{"formula": "ordered ZnZr0.9375Ti0.0625N2", "sg": "No. 156", "xc": "r2SCAN, of the electrons alone, at long wavelengths", "birefringence": 0.301, "refractive index": 2.842}
{"formula": "zinc-blende InP", "sg": "F-43m", "xc": "HSE06+D3", "calculated smallest direct gap [eV]": 1.59, "calculated E_g^SOC [eV]": 1.56, "density ρ [g/cm3]": 4.89, "energy above the lowest-energy combination of other phases [meV per atom]": -197, "observed": "band gap 1.34 eV (zincblende, 300 K), band gap 1.35 eV (300 K), density 4787 kg/m³, or 4.787 g/cm³ (cubic -43m)"}
{"formula": "GeP", "sg": "No. 58", "case": "temperature: 300", "xc": "Boltzmann equation in PET-MAD, on a structure that the potential relaxed and DFT didn't", "average phonon thermal conductivity at 300 K from Boltzmann transport with an ML potential [W m-1 K-1]": 10.99, "MLIP-BTE lattice thermal conductivity κ_L in the best-conducting direction at 300 K [W m-1 K-1]": 18.17, "lowest principal lattice thermal conductivity (LTC) at 300 K from a phonon BTE calculation with a machine learning potential (MLP) [W m-1 K-1]": 6.61, "κ_L,max/κ_L,min at 300 K (MLIP, BTE)": 2.75, "κ_L,avg (300 K, isotopically pure, BTE, MLIP) [W m-1 K-1]": 11.58, "average fractional linewidth Γ/ω at T = 300 K from the phonon BTE with an ML potential [%]": 1.54}
{"formula": "Co2NiGaGe2", "sg": "Cmmm", "xc": "DFT-PBEsol", "atomic volume [Å³/atom]": 13}